DFT results

Crystal & Space group & measured & Method & Result \\
\hline
TiMoSi & P-62m & - & DFT-r2SCAN & crystallographic density Dx 6.34 g cm⁻³; decomposition energy (negative if stable) 56 meV per atom; cohesive energy 5.58 eV atom⁻¹; DOS at the Fermi level 0.90 per eV per atom \\
LaSn2 & Cmmm & - & DFT-r2SCAN & crystallographic density Dx 7.01 g cm⁻³; decomposition energy (negative if stable) 15 meV per atom; cohesive energy 4.20 eV atom⁻¹; DOS at the Fermi level 0.44 per eV per atom \\
Ba2In13BiTe2 & Cmcm & - & DFT-r2SCAN & crystallographic density Dx 6.63 g cm⁻³; decomposition energy (negative if stable) 44 meV per atom; cohesive energy 2.78 eV atom⁻¹; DOS at the Fermi level 0.35 per eV per atom \\
SrLu2S4 & Pnma & density 5.84 g/cm³ (CaFe2O4 type, X-ray density) & DFT-r2SCAN & crystallographic density Dx 5.72 g cm⁻³; decomposition energy (negative if stable) -49 meV per atom; cohesive energy 5.60 eV atom⁻¹ \\
Pd5HgSe & P4/mmm & - & DFT-r2SCAN & crystallographic density Dx 11.62 g cm⁻³; decomposition energy (negative if stable) -18 meV per atom; cohesive energy 3.59 eV atom⁻¹; DOS at the Fermi level 0.33 per eV per atom \\
Sr4H4I3Br & Pmm2 & - & r2SCAN+rVV10 & crystallographic density Dx 4.59 g cm⁻³; cohesive energy 3.36 eV atom⁻¹ \\
Cs3K(TeO3)2 & P-3m1 & - & r2SCAN+rVV10 & crystallographic density Dx 4.55 g cm⁻³; decomposition energy (negative if stable) -4 meV per atom; cohesive energy 3.79 eV atom⁻¹ \\
SnClF & Pnma & - & r2SCAN+rVV10 & crystallographic density Dx 4.21 g cm⁻³; decomposition energy (negative if stable) 24 meV per atom; cohesive energy 3.72 eV atom⁻¹ \\